Simulation summary

Crystal, Space group, Case, Theory, Remark, Result
Nb5BGe3, #193, "Sb atom occupying a Ge lattice site (Sb_{Ge}), 8.33% Sb", PBEsol, -, electronic density of states near the Fermi level (within about 0.4 eV) 0.504 states/eV per atom
YRhZn4, #216, "neutral Rh vacancy (V_{Rh}), 24-atom cell, from the pure elements", revTPSS, doubtful: it includes the strain energy of another functional's geometry, ΔEf 3.3 eV